In2GaP3 (100) (space group Imm2, #44) (8.0 Å thick film) was studied in PET-OMat-S (machine-learned potential), where its surface energy equals 0.60 J/m2.

HfMoP (10-10) (space group P-62m, #189) (5.9 Å thick film) was studied in PET-MAD-S 1.6 (machine-learned potential), where its surface energy equals 2.37 J/m2.

The (100) surface of MgCuO2 (space group Pmn21) (8.3 Å film) was studied in PBE (remark: doubtful: it includes the strain energy of another functional's geometry), where its surface energy equals 1.16 J/m2.

Pt2Ni (0001) (space group P-3m1, #164) (12.9 Å thick film) was studied in SevenNet-l3i5 (machine-learned potential), where its surface energy equals 1.11 J/m2.

Within EAM (force field), TiW4 (001) (space group C2/m, #12) (8.2 Å thick film) is found to have a surface energy of 2.92 J/m2.

As measured, Nb (Im-3m) has a mean surface energy of 2.1 J/m² (high temperature, near melting point). Within ADP (force field), Nb (111) (3.8 Å thick film) is found to have a surface energy of 1.99 J/m2.

Within r2SCAN, D023-ZrGa3 (100) (space group I4/mmm, #139) (6.0 Å thick film) (remark: doubtful: it includes the strain energy of another functional's geometry) is found to have a surface energy of 1.36 J/m2.

Fe2Si (001) (space group I4/mmm, #139) (17.6 Å thick film) was studied in r2SCAN (remark: doubtful: it includes the strain energy of another functional's geometry), where its surface energy equals 2.32 J/m2.

Within PET-MAD-S 1.6 (machine-learned potential), ordered Hf0.5Ti0.5Si2 (110) (space group F222, #22) (4.2 Å thick film) is found to have a surface energy of 2.03 J/m2.

Within SevenNet-l3i5+D3(BJ) (machine-learned potential), the (010) surface of monoclinic HfO2 (space group P21/c) (10.4 Å film) is found to have a surface energy of 2.64 J/m2.

Within PBEsol, the (010) surface of cotunnite (PbCl2) (space group Pnma) (4.5 Å film) is found to have a surface energy of 0.09 J/m2.

YSc2Al2N5 (100) (space group C2/m, #12) (9.2 Å thick film) was studied in PET-MAD-S 1.6+D3(BJ) (machine-learned potential), where its surface energy equals 3.49 J/m2.

B33 ZrNi (001) (6.0 Å thick film) was studied in r2SCAN (remark: doubtful: it includes the strain energy of another functional's geometry), where its surface energy equals 2.08 J/m2.

hexagonal Na3Sb (0001) (14.3 Å thick film) was studied in r2SCAN, where its surface energy equals 0.30 J/m2.

Within PBEsol, Rb2O (10-11) (space group R-3m, #166) (14.6 Å thick film) (remark: doubtful: it includes the strain energy of another functional's geometry) is found to have a surface energy of 0.21 J/m2.

Within MACE-MPA-0 (machine-learned potential), BaMgGe (100) (space group P4/nmm, #129) (9.3 Å thick film) is found to have a surface energy of 0.66 J/m2.

Within PET-OMat-S (machine-learned potential), AuCrS2 (11-20) (space group R-3m, #166) (3.6 Å thick film) is found to have a surface energy of 0.43 J/m2.

Within PBE, defect stannite ZnIn2Se4 (101) (10.5 Å thick film) is found to have a surface energy of 0.41 J/m2.

Within EAM (force field), the (010) surface of W3Mo (space group Immm) (9.0 Å film) is found to have a surface energy of 2.46 J/m2.

MnP-type NiSi (110) (space group Pnma, #62) (7.0 Å thick film) was studied in MACE-MPA-0 (machine-learned potential), where its surface energy equals 1.85 J/m2.

In experiments on MgO (Fm-3m), the mean surface energy is 1.2 J/m² (approximate). wurtzite MgO (10-10) (space group P63mc, #186) (11.4 Å thick film) was studied in r2SCAN, where its surface energy equals 1.51 J/m2.

L10 NiFe (110) (space group P4/mmm, #123) (10.5 Å thick film) was studied in PET-OMat-S (machine-learned potential), where its surface energy equals 2.48 J/m2.

Within vdW-DF-cx, CaZnF4 (010) (space group Cmmm, #65) (14.1 Å thick film) is found to have a surface energy of 0.65 J/m2.

In2GaN2As (11-20) (space group P3m1, #156) (3.6 Å thick film) was studied in PBEsol, where its surface energy equals 0.34 J/m2.